MgO (Fm-3m), Rh on Mg's site, charge 0, spin 1/2, about D4h symmetry, nucleus: O with 5 Mg at 2.09 to 2.13 Å and 1 Rh at 2.12 Å, 2.12 Å from the atom with the most spin, mean of 4 alike; HSE06; net p-electron spin within the atom's projector augmented-wave sphere: 0.004 electrons